First-principles data

Within rev-vdW-DF2//r²SCAN+rVV10, the reaction MoF6 → MoF5* + F* (dissociative adsorption) on clean copper (111) surface (0.88 nm² cell) (remark: not checked against measurements; the path was followed in a higher electronic state) is found to have a reaction energy with the separated reactants as the zero of energy, to the product of 0.25 eV.

The etch step (*Si)2(*SiH)Si• + Cl2(g) → (*Si)2(*SiH)SiCl + Cl(g) (the dangling bond taking Cl from Cl2) on H/Si(100)-(2×1) with H-Si-Si-H dimers (1.18 nm² cell) was studied in HSE06-D3(BJ)//r²SCAN+rVV10 (remark: not checked against measurements; without the halogen atom's spin-orbit coupling), where its E_ads = E(surface + reactant) − E(surface) − E(reactant) equals -0.32 eV.

the bcc Mo Σ19 (116)[1-10] symmetric tilt grain boundary containing Au (substituting on the most open Mo site, one solute atom per 0.61 nm²) was studied in DFT (r2SCAN) (remark: this method missed its lab check), where its energy of the segregated solute minus that of the solute on a substitutional site in bulk Mo equals -1.34 eV.

Within hybrid DFT (HSE06), V_Ga near the interface of pseudomorphic In0.5Ga0.5As on InP(001) (8.1 Å into the In0.5Ga0.5As from interface 1, at a site bonded to 4 As) (remark: one site in one model; shallow levels aren't counted; the defect moves or rebonds away from this site) is found to have a q (E_VBM ≤ E_F ≤ E_CBM, In0.5Ga0.5As) of 1 e.